Calculated properties

Calculations on F on O's site in amorphous InGaZnO4 (charge +1, as a fluoride ion, with F bonded to Ga at 1.92 Å, Zn at 2.13 Å, In at 2.49 Å) with r²SCAN (remark: a learned potential made the glass) yield a highest defect-mode frequency in the harmonic, fixed-host approximation of 384 cm-1 and a net atomic charge of that F from Bader analysis of -0.81 e.